{"compound": "methyl-functionalized amorphous SiO2 (model of SiOCH) with 2.8 Si-CH3/nm² and 1.4 OH/nm²", "system": "reaction O-H* + Ru(acac)3 → O-Ru(acac)2* + Hacac (Ru(acac)3 = tris(acetylacetonato)ruthenium) at a full inhibitor layer of (dimethylamino)trimethylsilane (bound by SiMe3(NMe2) + H* → SiC3H9* + C2H7N; 0.7 per nm²), 1.45 nm² cell, gas at 10 Pa", "method": "transition-state theory on rev-vdW-DF2//r²SCAN+rVV10", "remark": "not checked against measurements; one patch of a glass that a learned potential made; the separated products may be too high; the slab may have a lower form; with estimated vibrations", "Arrhenius desorption energy E_des of the gaseous product, T = 250 °C [eV]": 0.60, "log10(k_des/s⁻¹) of the gaseous product at 250 °C": 12.2}